First-principles data

We ran PBE on a neutral arsenic antisite on the gallium site (site 5 of 5) in Ga5AlPAs5 [Pm, #6] (24-atom supercell, elemental reference states) and found that its defect formation enthalpy ΔH_f is 1.9 eV.
We ran PBEsol on a neutral indium-site vacancy in In2AlPAs2 [Cm, #8] (30-atom supercell, elemental reference states) (remark: doubtful) and found that its defect formation enthalpy ΔH_f is 3.5 eV.
We ran PBE+D3(BJ) on a neutral hydrogen interstitial in TaWMo2Se8 [P-6m2, #187] (36-atom supercell, elemental reference states) and found that its defect formation enthalpy ΔH_f is 0.8 eV.
When a neutral nitrogen-site vacancy in ScGaN2 [R-3m, #166] (28-atom supercell, elemental reference states) is calculated with PBE (remark: doubtful: it includes the strain energy of another functional's geometry), the defect formation enthalpy ΔH_f is 3.6 eV.
We ran PET-OMat-S (machine-learned potential) on a neutral iron-site vacancy in NiFe [R-3m, #166] (supercell size: 32 atoms, chemical potential limit: Fe-rich) and found that its defect formation enthalpy ΔH_f is 1.6 eV.
We ran r2SCAN+rVV10 on a neutral gallium antisite on the antimony site (site 7 of 7) in Ga4Al3Sb7 [R3m, #160] (42-atom supercell, elemental reference states) (remark: doubtful: it includes the strain energy of another functional's geometry) and found that its defect formation enthalpy ΔH_f is 1.9 eV.
We ran r2SCAN on a neutral tantalum-site vacancy (4-fold site) in Ta5Ge3 [Fmmm, #69] (supercell size: 32 atoms, chemical potential limit: Ta-rich) (remark: doubtful: it includes the strain energy of another functional's geometry) and found that its defect formation enthalpy ΔH_f is 1.8 eV.
When a neutral gallium antisite on the tellurium site (next to 3 In) in InGaTe2 [P-6m2, #187] (32-atom supercell, elemental reference states) is calculated with PBE+D4 (remark: doubtful: it includes the strain energy of another functional's geometry), the defect formation enthalpy ΔH_f is 2.0 eV.